Simulation summary

When the Ga$_{\mathrm{Zr}}$–N$_{\mathrm{O}}$ center in baddeleyite (O$_2$Zr) (charge +3, at a 3-fold site of O, C1 symmetry, local vibrational mode: the highest of 2, mainly a stretch of O-N) is calculated with PBEsol at r²SCAN's lattice (remark: its lab check passed, but had no case like this), the harmonic wavenumber is 1218 cm-1.
When carbon on oxygen's site with extra hydrogen near the interface of amorphous SiO$_2$ on amorphous InGaZnO$_4$, model 2 (6.6 Å into the a-InGaZnO$_4$ from interface 1) is calculated with TASK (remark: one site in one model; a metastable level in HSE06; the glass itself may hold the carrier; the passivant doesn't stay bonded at the defect; the same calculation in HSE06 missed its lab check), the transition level above valence band of amorphous InGaZnO4 (0/-1) is 0.80 eV.
When the reaction MoO(OH)Br$_2$* + H* → MoOBr$_2$* + H$_2$O* on Mo/Si-terminated tetragonal MoSi$_2$(110) is calculated with rev-vdW-DF2 (remark: this method puts whole depositions too far uphill), the reaction energy (each species adsorbed separately) is 0.43 eV.
We ran r²SCAN+rVV10 on the band of the rock of CH3 bonded to C (mixed with the C-C stretch of CH3 bonded to C; 2 modes per cell) at the reacting site before the step O-H* + O-Ru(EtCp)* → (O)2Ru* + EtCpH (earlier: Ru(EtCp)(dmpd) binds at O-H and loses dmpd as Hdmpd; dmpd = 2,4-dimethylpentadienyl) on amorphous SiO$_2$ slab bearing 4.1 OH per square nanometer of surface (supercell cross-section 1.5 nm²) (remark: not checked against measurements; one small patch, and a learned potential made the glass) and found that its infrared intensity (per cell, field normal to the surface) is 1.5 km/mol.
When PH3 adsorbed on bare TiC(100) (coverage 0.82 per nm², intact) is calculated with vdW-DF2 (remark: the same calculation in r2SCAN+rVV10 missed its lab check; at best metastable, as a reacted form is lower in r2SCAN+rVV10), the adsorption energy (negative if bound) is -0.50 eV.
We ran rev-vdW-DF2 on an ordered monolayer of the phosphonic acid C10H6F17O3P (R-PO(OH)2 → RPO3H* + H*, R = 1H,1H,2H,2H-perfluorodecyl, H* on a surface anion) on unpassivated (110) face of rutile-structured SnO$_2$ (remark: this kind of calculation missed its lab check; sensitive to the slab's thickness; at one density or more, a proton has passed between the heads, so the equation gives their average form; at one density or more, protons moved, so the layer isn't quite the equation's product) and found that its packing density with the lowest energy per molecule (out of 1.86, 2.33 and 3.11) is 1.86 molecules/nm².
We ran LAK with a full core hole on r²SCAN geometries on an O atom (neighbours In at 2.10 Å (which has 5 O), In at 2.12 Å (5 O), In at 2.18 Å (6 O), In at 2.54 Å (6 O)) in a-InZnO (In:Zn = 5:1) (undefected host, quenched structure no. 4, broadening width 1 eV, energies corrected to reproduce the experimental peak in ZnO) (remark: such values missed their lab check; a learned potential made the glass) and found that its onset of the O K-edge absorption (where the cross-section reaches 0.25 Mb) is 531.30 eV, its centroid of the O K-edge absorption (over 528 to 548 eV) is 538.25 eV, its peak energy of the O K-edge absorption (1st of 3 peaks) is 533.2 eV, its peak energy of the O K-edge absorption (2nd of 3 peaks) is 537.2 eV and its peak energy of the O K-edge absorption (3rd of 3 peaks) is 539.1 eV.
When S on C's site next to interstitial F in 4H-SiC (P63mc) (4H polytype, charge 0, spin 1/2, on the hexagonal site of C, about Cs symmetry, nucleus: Si with 3 C at 1.84 to 1.85 Å and 1 S at 2.16 Å, with the most spin) is calculated with PBEsol on HSE06 geometries (remark: probably depends on the cell's size; a mean over unlike nuclei or directions), the net spin on the atom (in its Voronoi cell) is 0.136 electrons.
We ran HSE06 on r²SCAN geometries on a Ga atom (bonded to 5 O; 3.19 Å from the defect) at an O vacancy holding one H (charge +1; as H on metal; the missing O was bonded to 2 In and 1 Zn; nearest metals In at 2.1 Å, Zn at 2.5 Å, Zn at 2.6 Å, In at 2.7 Å and Zn at 3.2 Å) in amorphous In-Ga-Zn oxide (In:Ga:Zn = 2:1:2) (remark: such values missed their lab check; a learned potential made the glass; the sign means little, as η is near 1) and found that its quadrupole coupling C_Q of ⁷¹Ga is 21.7 MHz.
We ran HSE06-D3//r²SCAN+rVV10 on NH2 adsorbed on bare tetragonal SrTiO3(001), TiO2-ended (coverage 0.83 per nm², intact) (remark: not checked against measurements; the real surface's reconstruction is left out) and found that its adsorption energy (negative if bound) is -1.14 eV.
We ran HISS on V_O near the SiO$_2$/4H-SiC interface, polar (0001) and (000-1) faces (3.5 Å into the amorphous SiO2 from interface 1, the Si face, (0001), of 4H-SiC against SiO2, total charge 0, reaction: Si-Si + a free H atom → Si• + H-Si, or a bridge of H) (remark: one path at one site in one model; the start is hardly a minimum; the reactants have a lower arrangement; not checked against measurements) and found that its forward barrier is 0.02 eV.
We ran rev-vdW-DF2 + harmonic transition-state theory on chlorine ingress at the Si/Ti-terminated (0001) face of Ti$_5$Si$_3$ (θ_Cl = 2.1 atoms/nm², lowest surface minimum → lowest subsurface minimum ≤ 2.15 Å deep) (remark: not checked against measurements) and found that its log10 of the rate constant in s⁻¹ (200 °C) is -29.3, its log10 of the rate constant in s⁻¹ (300 °C) is -22.1 and its log10 of the rate constant in s⁻¹ (400 °C) is -17.0.